Calculated properties

[rev-vdW-DF2] reaction C2* → 2 C* on Mo(110) precovered with 10.7 O per nm², supercell area of 1.12 nm² (remark: this method missed its lab check on clean surfaces' barriers; the layer has a lower arrangement that the search missed; the layer rearranges into a higher form than its reference, and a lower one may exist): reverse activation barrier from the separately adsorbed products = 2.29 eV, energy of the transition state less that on the clean surface, both relative to the gas = 0.86 eV